Simulation summary

HSE06 on r²SCAN geometries predicts that an O atom (bonded to 1 In, 1 Ga and 2 Zn; 3.07 Å from the defect) at an O vacancy (charge +2; the missing O was bonded to 2 In and 1 Zn; nearest metals In at 2.3 Å, In at 2.5 Å, Zn at 2.8 Å, Ga at 2.9 Å and Ga at 3.0 Å) in amorphous In-Ga-Zn oxide (In:Ga:Zn = 2:1:3) (remark: such values missed their lab check; a learned potential made the glass) has a quadrupole coupling C_Q of ¹⁷O of 3.50 MHz.
LAK on r²SCAN geometries predicts that an O atom (bonded to 3 In and 1 Ga at 1.88 to 2.36 Å) (the lower in coupling of 2 such) in indium gallium oxide (amorphous, 1 In per 1 Ga) (defect-free, melt-quenched sample 7) (remark: such values missed their lab check; a learned potential made the glass) has a quadrupole coupling C_Q of ¹⁷O of -2.21 MHz.